DFT results

DFT-r2SCAN run on amorphous InGaZnO4 quenched at 3 K/ps, Ga atom (bonded to 4 O at 1.85 to 1.93 Å), no defects, quench #2 (remark: such values missed their lab check; a learned potential made the glass) finished: C_Q (e²qQ/h) of ⁷¹Ga = 33.3 MHz, quadrupolar asymmetry = 0.28